DFT results

BEEF-vdW gives Br substituting for Se (next to 3 Hf) in Hf2ZrS4Se2 in P3m1 (1 in 8) (remark: doubtful: it includes the strain energy of another functional's geometry) a substitutional energy of -0.01 eV.

vdW-DF2 gives B at the As position (6-fold site) in arsenic selenide in C2/m (substituted fraction x = 1/12) (remark: doubtful: it includes the strain energy of another functional's geometry) a substitutional energy of 0.29 eV.

r2SCAN+SOC predicts that Hg at the Ag position in Au$_6$Ag$_2$Zn$_3$ in C2/m (substituted fraction x = 1/6) (remark: doubtful: it includes the strain energy of another functional's geometry) has a substitutional energy of 0.31 eV.

DFT-r2SCAN predicts that Gd at the Y position (site 2 of 2) in h-yttrium indium oxide (substituted fraction x = 1/6) has a substitutional energy of 0.37 eV.

DFT-r2SCAN gives vanadium at the Pd position in pyrite-type palladium diselenide (substituted fraction x = 1/8) a substitutional energy of -0.88 eV.

DFT-PBEsol gives Ga at the Al position (7-fold site) in SrZn$_2$Al$_5$ in Immm (substituted fraction x = 1/20) a substitutional energy of -0.14 eV.

DFT-HSE06 predicts that vanadium at the Ta position in TaNb$_3$W$_3$Mo in R3m (substituted fraction x = 1/4) has a substitutional energy of 0.17 eV.

DFT-PBEsol gives Ag at the Nb position (5-fold site) in Ba$_2$Nb$_5$O$_9$ in P4/mmm (substituted fraction x = 1/10) a substitutional energy of 3.86 eV.

DFT-r2SCAN gives Pb at the Ga position in Y$_3$Pd$_4$Ga$_4$ in C2/m (substituted fraction x = 1/12) a substitutional energy of 0.98 eV.

GAM gives Hg at the Zn position (next to 2 Ge and 1 Zn) in La$_2$Zn$_3$Ge in Pmm2 (substituted fraction x = 1/12) (remark: doubtful: it includes the strain energy of another functional's geometry) a substitutional energy of 0.48 eV.

r2SCAN+D3(BJ)-ATM+SOC predicts that Se at the S position (site 1 of 3) in MoSTe in P3m1 (substituted fraction x = 1/12) has a substitutional energy of 0.30 eV.

DFT-PBEsol predicts that C at the B position in Li$_2$B$_2$S$_5$ in Cmcm (substituted fraction x = 1/8) has a substitutional energy of 3.15 eV.